First-principles data

| formula | system | functional | remark | result |
|---|---|---|---|---|
| amorphous In-Ga-Zn oxide (In:Ga:Zn = 2:1:1) | O atom (bonded to 2 In and 1 Ga; 3.26 Å from the defect) at an O vacancy holding one H (charge +1; as H on metal; the missing O was bonded to 3 In and 1 Zn; nearest metals Zn at 1.9 Å, In at 2.1 Å, In at 2.5 Å, In at 2.6 Å and Zn at 3.5 Å) | LAK on r2SCAN geometries | such values missed their lab check; a learned potential made the glass | quadrupole coupling C_Q of ¹⁷O 4.54 MHz |
| bare a-InGaZnO4 | F atom (in a molecule with no bond to the surface; bonded to Cl; 0.4 Å above the adsorbate-free surface's top heavy atom) of intact adsorbed ClF3, surface coverage 0.86 nm⁻² | HSE06 ΔSCF on r2SCAN+rVV10 geometries | its lab check passed, but had no case like this; one small patch, and a learned potential made the glass; partly dissociated, with a bond stretched by over 18%; at best metastable, as a reacted form is lower; less sure, as electrons probably drifted into a level that the hole pulls down | core-level F 1s binding energy (from the vacuum level of the adsorbate-free surface, calibrated to one measured line) 691.67 eV |
| beta-Ga2O3 | Co_Ga center, charge -1, spin 3/2, on the Ga site with 6 O at a mean 2.00 Å, about Cs symmetry, nucleus: Ga with 4 O at 1.84 Å, 3.26 Å from the atom with the most spin | r2SCAN on HSE06 geometries | - | quadrupole coupling eQVzz/h of ⁶⁹Ga -19.4 MHz; net spin on the atom (in its Voronoi cell) 0.002 electrons |
| ZrO2 (polar orthorhombic Pca2₁) doped with Sc on 6.25% of the cation sublattice and charge-balanced by vacancies on 1.56% of O sites | (111) film, 0% biaxial strain, Zr30Sc2O63 SQS cell, single domain, axis 1 = long axis, axis 3 ∥ P (fluorite reference) | DFT-LDA | not checked against measurements | elastic constant C44 79 GPa; elastic constant C55 85 GPa; elastic constant C66 118 GPa |
| one Au atom on a free-standing octahedral (1T) ZrS2 monolayer missing one S atom from the upper face and a nearest S atom from the lower face | adsorbed state, 46-atom supercell of the sheet | r2SCAN+rVV10 | - | highest filled level relative to the vacuum (on the atom's side) -5.16 eV; lowest empty level relative to the vacuum (on the atom's side) -5.05 eV |
| perovskite-structured PbTiO3 | (001) layer biaxially strained by -1%, P4mm space group | DFT-LDA | not checked against measurements; functionals give different space groups | strain energy relative to the stress-free cell 3.7 meV per formula unit; mean in-plane stress (positive if tensile) 1.5 GPa |
| amorphous In-Ga mixed oxide with a molar In-to-Ga ratio of 1:1 | In atom (with a share of the trapped electrons; neighbours O at 2.06, 2.12, 2.12 and 2.42 Å; nearest metal In at 3.03 Å; 1.76 Å from the defect) at an O vacancy (charge 0; the missing O was bonded to 3 In; nearest metals In at 1.8 Å, In at 2.0 Å, In at 2.0 Å, Ga at 3.2 Å and In at 3.6 Å) | HSE06 on r2SCAN geometries | such values missed their lab check, which had only other elements; a learned potential made the glass | quadrupole coupling C_Q of ¹¹⁵In 293 MHz; field-gradient asymmetry η 0.37 |
| amorphous SiO2 with 4.1 OH groups/nm² | C atom (bonded to 3 H and Al; C-Al 2.01 Å) of intact adsorbed AlMe3, surface coverage 0.69 nm⁻² | PBEsol ΔSCF on r2SCAN+rVV10 geometries | not checked against measurements; one small patch, and a learned potential made the glass; the surface is metastable, as it has a lower form; at best metastable, as a reacted form is lower | core-level C 1s binding-energy shift (relative to C bonded to 3 H and Al in gaseous AlMe3) -0.82 eV |